{"compound": "potassium molybdate (K2MoO4)", "space_group": "C2/m", "method": "G₀W₀@r2SCAN", "lowest direct QP gap from one-shot GW starting from r2SCAN [eV]": 7.63, "difference between the direct and fundamental band gaps (G0W0 from r2SCAN) [eV]": 0.21}
{"compound": "CaZrP2", "space_group": "R-3m", "system": "(10-14) surface plane", "method": "PET-MAD, on structures that it relaxed and DFT didn't", "remark": "on (10−14), O next to Zr, H to P and Zr", "ΔE‡(H2O* dissociation, MLIP//MLIP) [eV]": 0.64, "transition-state energy ETS for dissociative adsorption of H2O (ML force field for both relaxation and energies) [eV]": -0.05}